{"compound": "Hf2N5Ti2Zr", "space_group": "Imm2", "system": "(010) slab, film thickness 6.6 Å", "method": "LDA", "density of states within about 0.2 eV of the Fermi level [states/eV per atom]": 0.368}
{"compound": "AlAs2Sc", "space_group": "R-3m", "method": "WC", "density of states within about 0.2 eV of the Fermi level [states/eV per atom]": 0.194, "mean Fermi velocity [10⁵ m/s]": 4.785}
{"compound": "tantalum(IV) oxide", "space_group": "I41/amd", "system": "(110) slab, film thickness 7.1 Å", "method": "PBEsol", "density of states within about 0.2 eV of the Fermi level [states/eV per atom]": 0.139}
{"compound": "hcp Co", "space_group": "P63/mmc", "system": "(0001) surface, 6.0 Å film", "method": "LDA (VWN)", "density of states within about 0.2 eV of the Fermi level [states/eV per atom]": 1.262, "spin polarisation near the Fermi level [%]": -74.83, "largest spin moment on one atom [μB]": 1.776}
{"compound": "O4VW", "space_group": "Cmmm", "system": "(100) slab, film thickness 10.0 Å", "method": "PBE", "density of states within about 0.2 eV of the Fermi level [states/eV per atom]": 0.425, "spin polarisation near the Fermi level [%]": 55.00}
{"compound": "Fe2SSe", "space_group": "P4mm", "method": "rev-vdW-DF2", "density of states within about 0.2 eV of the Fermi level [states/eV per atom]": 0.632, "mean Fermi velocity [10⁵ m/s]": 2.733, "shear modulus (Hill average) [GPa]": 27.66, "Young's modulus (Hill average) [GPa]": 69.20, "elastic constant C11 [GPa]": 132.1, "elastic constant C12 [GPa]": 72.46}
{"compound": "CrNi3", "space_group": "I4/mmm", "method": "PBEsol", "remark": "not the ground state", "density of states within about 0.2 eV of the Fermi level [states/eV per atom]": 0.948, "mean Fermi velocity [10⁵ m/s]": 2.479, "spin polarisation near the Fermi level [%]": 35.21, "largest spin moment on one atom [μB]": 1.130}
{"compound": "LaP2Ru2", "space_group": "I4/mmm", "method": "r2SCAN", "density of states within about 0.2 eV of the Fermi level [states/eV per atom]": 0.452}
{"compound": "BiGaIrNi", "space_group": "Pmn21", "system": "(010) slab, film thickness 10.5 Å", "method": "WC", "density of states within about 0.2 eV of the Fermi level [states/eV per atom]": 0.647}
{"compound": "ZrTiSi2", "system": "(100) film, about 8 Å thick (on the ordered crystal's own axes)", "method": "PBE", "density of states within about 0.2 eV of the Fermi level [states/eV per atom]": 0.598}
{"compound": "Ni3Sn4", "space_group": "C2/m", "method": "LDA", "density of states within about 0.2 eV of the Fermi level [states/eV per atom]": 0.444}
{"compound": "marcasite-type chromium diantimonide", "system": "(010) slab, film thickness 6.8 Å", "method": "PBEsol", "density of states within about 0.2 eV of the Fermi level [states/eV per atom]": 0.706, "spin polarisation near the Fermi level [%]": 45.37, "largest spin moment on one atom [μB]": 3.334}